Simulation summary

According to DFT-r2SCAN, monoclinic ordered W₀.₅Mo₀.₅O₃ in P2₁/m, #11 has a calculated maximum bandgap in the neighbourhood of the Fermi energy of 1.367 eV and a calculated electronic gap between occupied and empty levels of 1.367 eV.